Calculated properties

Crystal & Case & Functional & Remark & Result \\
\hline
amorphous WO$_3$ with 4.1 OH/nm² (model of the native oxide on W) & reaction O-[C3H9Si]* + Ru(EtCp)2 → O-Ru(EtCp)* + [C3H9Si]EtCp (Ru(EtCp)2 = bis(ethylcyclopentadienyl)ruthenium) at a full inhibitor layer of (dimethylamino)trimethylsilane (bound by SiMe3(NMe2) + H* → SiC3H9* + C2H7N; 2.7 per nm²), lateral cell area: 1.46 nm² & rev-vdW-DF2//r2SCAN+rVV10 & not checked against measurements; from a constrained structure, not a true saddle; one patch of a glass that a learned potential made & transition-state energy relative to the separated reactants 4.40 eV; activation barrier from the adsorbed state 5.01 eV \\
TiN (100), bare & reaction Mo(PhEt)2 → C16H19Mo* + H* (by C-H scission, on the surface's metal atoms; Mo(PhEt)2 = bis(ethylbenzene)molybdenum) at a full inhibitor layer of bis(dimethylamino)dimethylsilane (bound by SiMe2(NMe2)2 → SiC4H12N* + C2H6N*; 1.1 per nm²), lateral cell area: 1.78 nm² & optB88-vdW//r2SCAN+rVV10 & not checked against measurements; a structure isn't fully relaxed & transition-state energy relative to the separated reactants 0.95 eV; ΔE‡ shift of the TS level by the inhibitor (inhibited − uninhibited, best site on each) 1.06 eV; reaction energy from the separated reactants to the adsorbed products 0.83 eV \\
amorphous SiO$_2$ film surface with an areal OH density of 4.1/nm² & reaction O-H* + Ru(PhEt)(Et-chd) → O-Ru(PhEt)(Et-chd·H)* (Ru(PhEt)(Et-chd) = (1-ethyl-1,4-cyclohexadiene)(ethylbenzene)ruthenium) at a full inhibitor layer of (dimethylamino)trimethylsilane (bound by SiMe3(NMe2) + H* → SiC3H9* + C2H7N; 2.8 per nm²), less one molecule per cell,, lateral cell area: 1.45 nm² & ωB97M-V//r2SCAN+rVV10 & not checked against measurements; an unconfirmed saddle; one patch of a glass that a learned potential made; the slab has a lower form & transition-state energy relative to the separated reactants -0.01 eV; activation barrier from the adsorbed state 0.97 eV; ΔE‡ shift of the TS level by the inhibitor (inhibited − uninhibited, best site on each) 0.93 eV \\
amorphous TiO$_2$ film surface with an areal OH density of 4.1/nm² & reaction O-H* + Hf(NMe2)4 → O-Hf(NMe2)3* + HNMe2 (Hf(NMe2)4 = tetrakis(dimethylamido)hafnium) at a full inhibitor layer of butanethiol (bound by BuSH + OH* → C4H9S* + H2O; 2.7 per nm²), lateral cell area: 1.46 nm² & optB88-vdW//r2SCAN+rVV10 & not checked against measurements; a lower path may exist; a surface atom is drawn up, over an unknown barrier; from a constrained structure, not a true saddle; one patch of a glass that a learned potential made; the top may be a constrained point on the way into the layer & transition-state energy relative to the separated reactants -0.81 eV; ΔE‡ shift of the TS level by the inhibitor (inhibited − uninhibited, best site on each) 1.36 eV \\
bare Ru(0001) & reaction SiH3(nBu) → C4H11Si* + H* (by C-H scission; SiH3(nBu) = butylsilane), 1.01 nm² cell & optB88-vdW//r2SCAN+rVV10 & r2SCAN+rVV10 missed its lab check on barriers; other bonds change too & transition-state energy relative to the separated reactants -1.93 eV; largest step barrier relative to a minimum on the path 0.48 eV \\
amorphous SiBCN with 8 at.% H (Si$_{28}$B$_{24}$N$_{54}$C$_8$H$_{10}$ model) & reaction Si-C + H2 → Si-H + H-C of one molecule with one Si-C bond, attack on Si bonded to 3 N and 1 C, at one 1.82 Å bond chosen for a low-energy TS, the leaving C linked to 1 B and 2 Si with angles of 106° and 133° to that bond & PBE0-D3(BJ) on r2SCAN+rVV10 geometries & barely checked against measurements; the glass is a bond-switching model; other bonds change too; this glass's gap and easiest reactions may be those of defects; probably about 0.2 eV too low, to judge by coupled cluster on molecules; the attacked bond doesn't fully break; counted from a lower form of the glass & barrier height ΔE‡ relative to the infinitely separated molecule and glass 1.35 eV \\
bare (110) face of tungsten & reaction [C5H4N]* + HfI4 → I* + [C5H4N]HfI3* at a full inhibitor layer of pyridine (bound by pyridine → C5H4N* + ½ H2; 4.7 per nm²), lateral cell area: 1.48 nm² & rev-vdW-DF2//r2SCAN+rVV10 & not checked against measurements; from a constrained structure, not a true saddle & transition-state energy relative to the separated reactants 1.24 eV; activation barrier from the adsorbed state 1.67 eV \\
bare Mo(110) & reaction Mo(NMe2)4 → C8H23MoN4* + H* (by C-H scission; Mo(NMe2)4 = tetrakis(dimethylamido)molybdenum) at a full inhibitor layer of aniline (bound by aniline → C6H6N* + ½ H2; 2.6 per nm²), 1.54 nm² cell & rev-vdW-DF2//r2SCAN+rVV10 & not checked against measurements; an unconfirmed saddle; the inhibitors move aside, over an unknown barrier & transition-state energy relative to the separated reactants 1.30 eV; activation barrier from the adsorbed state 1.96 eV; ΔE‡ shift of the TS level by the inhibitor (inhibited − uninhibited, best site on each) 4.84 eV \\
organosilicate glass (SiCOH) with two methyl groups to three Si (modelled as Si27C18O45H54) & reaction Si-CH3 + H2O → Si-OH + CH4 of one molecule with one Si-CH3 bond, at one 1.83 Å bond picked for a low transition state, with the attacked Si bonded to 3 O and 1 C, and the leaving C to 3 H and 1 Si at angles of 110°, 111° and 113° to the bond & r2SCAN+rVV10 & barely checked against measurements; the glass is a bond-switching model; probably about 0.2 eV too low, to judge by coupled cluster on molecules & barrier height ΔE‡ relative to the infinitely separated molecule and glass 1.52 eV; activation energy relative to the molecule's lowest-energy state next to the bond 1.97 eV \\
amorphous HfO$_2$ film surface with an areal OH density of 6.7/nm² & reaction HfCl4 → HfCl3* + Cl* at a full inhibitor layer of iodoethane (bound by EtI → C2H5* + I*; 1.7 per nm²), less one molecule per cell,, lateral cell area: 1.19 nm² & r2SCAN+rVV10 & not checked against measurements; one patch of a glass that a learned potential made & transition-state energy relative to the separated reactants -1.26 eV; activation barrier from the adsorbed state 1.24 eV; ΔE‡ shift of the TS level by the inhibitor (inhibited − uninhibited, best site on each) 1.02 eV; reaction energy from the separated reactants to the adsorbed products -1.37 eV \\
bare (111) face of copper & reaction Hf(NMe2)4 → Hf(NMe2)3* + NMe2* (Hf(NMe2)4 = tetrakis(dimethylamido)hafnium) at a full inhibitor layer of butylphosphonic acid (bound by BuPO3H2 → PC4H10O3* + ½ H2; 5.4 per nm²), less one molecule per cell,, lateral cell area: 1.48 nm² & r2SCAN+rVV10 & not checked against measurements; a surface atom is drawn up, over an unknown barrier; from a constrained structure, not a true saddle; the inhibitors move aside, over an unknown barrier; the reference layer relaxed to a lower form & transition-state energy relative to the separated reactants 3.25 eV; activation barrier from the adsorbed state 3.80 eV \\
amorphous Al2O3 with 7.2 OH per nm² & reaction O-H* + MoO2Br2 → O-MoO2Br* + HBr at a full inhibitor layer of acetic acid (bound by AcOH + OH* → C2H3O2* + H2O; 5.4 per nm²), 1.11 nm² cell & rev-vdW-DF2//r2SCAN+rVV10 & not checked against measurements; one patch of a glass that a learned potential made; the reference layer relaxed to a lower form; the slab has a lower form & transition-state energy relative to the separated reactants 1.08 eV; activation barrier from the adsorbed state 1.78 eV; ΔE‡ shift of the TS level by the inhibitor (inhibited − uninhibited, best site on each) 1.84 eV; ΔE$_{rxn}$ (separated reactants → separated products) 1.18 eV \\